DFT results

amorphous LaAlO3, one H2O molecule, at one cell's bottleneck, centred 1.14 Å from the nearest atom of the undisturbed glass, closest contact H to O 1.40 Å
functional: transition-state theory on r2SCAN+rVV10
remark: not checked against measurements; a learned potential made the glass; bonds of the glass change; may hold only below about 10^-5 Pa; for the intact gas, which may also react with the glass; the gas reacts beyond the saddle; one of the path's saddles is unconfirmed, so the barrier may be too low; a lower path may be missing; uncertain by an order of magnitude or more; a real film may be far more permeable
log₁₀[P/(mol m⁻¹ s⁻¹ Pa⁻¹)] (that cell, dilute gas, 25 °C): -43.0

glassy Na2Si2O5, one Ar atom, at one cell's bottleneck, in a ring of 3 Na, 3 Si and 6 O atoms, centred 1.04 Å from the nearest atom of the undisturbed glass, closest contact Ar to Na 2.58 Å
functional: transition-state theory on r2SCAN+rVV10
remark: not checked against measurements; a learned potential made the glass; bonds of the glass change; uncertain by an order of magnitude or more; a real film may be far more permeable
log₁₀[P/(mol m⁻¹ s⁻¹ Pa⁻¹)] (that cell, dilute gas, 25 °C): -44.0
log₁₀[P/(mol m⁻¹ s⁻¹ Pa⁻¹)] (that cell, dilute gas, 200 °C): -33.0
log₁₀[P/(mol m⁻¹ s⁻¹ Pa⁻¹)] (that cell, dilute gas, 400 °C): -27.4